DFT results

CCSD(T)//PBE0-D3(BJ) predicts that the gas-phase reaction SeH(NHMe) → SeH2 + HN=CH2 (remark: not checked against measurements) has an enthalpy change of the reaction at 298 K of 20.0 kJ/mol. r²SCAN-D4//ωB97X-D3(BJ) predicts that the gas-phase conversion of MoCl5 to Mo(SiH3)Cl4 via silylation by Si2H6 with release of SiH3Cl (remark: not checked against measurements) has a ΔH of reaction at 298 K of -33.1 kJ/mol. PW6B95-D3(BJ)//ωB97X-D3(BJ) predicts that the gas-phase reaction MoOCl4 + Si(NH2)(OSiH3)3 → Mo(OSi(OSiH3)3)(NH2)Cl4 (second reactant: a molecular model of an amino group on oxide; surface modeled: silicon oxynitride) (remark: not checked against measurements) has a ΔH of reaction at 298 K of -25.7 kJ/mol. CCSD(T)//ωB97X-D3(BJ) gives the ligand-exchange pathway from AlF3 + BCl3 to AlClF2 + BCl2F in the gas phase (remark: not checked against measurements) a ΔH of reaction at 298 K of -33.6 kJ/mol.